Q: What does harmonic transition-state theory on rev-vdW-DF2 give for the reaction Ni(CH2CHCH2)2* → Ni(CH2CHCH2)(CH2CHCH)* + H* on Ni/Si-terminated NiSi(111) precovered with 2.6 H per nm² (supercell area of 1.16 nm²) (remark: this method missed its lab check on clean surfaces' barriers; the layer rearranges into a higher form than its reference, and a lower one may exist; may be too fast, as any rise to the separated fragments isn't counted)?
A: The log10 of the forward rate constant in s⁻¹ (200 °C) is 5.0, the log10 of the forward rate constant in s⁻¹ (300 °C) is 6.3, the log10 of the forward rate constant in s⁻¹ (400 °C) is 7.3 and the log10 of the reaction probability per collision from the gas (300 °C, if the layer doesn't block it) is 0.0.

Task: estimate the HSE06 on r2SCAN geometries result for a Ga atom (bonded to 5 O; 3.66 Å from the defect) at an O vacancy with one H 2.7 Å away (charge -1; as H on metal; the missing O was bonded to 1 In and 3 Zn; the metals nearest to the vacant site are Zn at 1.6 Å, Zn at 1.8 Å, In at 2.0 Å, Zn at 2.2 Å and Zn at 3.1 Å) in amorphous multicomponent oxide with In, Ga and Zn cations in a mole ratio of 5:1:6 (remark: such values missed their lab check; a learned potential made the glass; it may ionize in a larger cell; metals trap two of the electrons, and in HSE06 such forms are almost never as stable as charge +1).
Answer: quadrupole coupling C_Q of ⁷¹Ga -22.9 MHz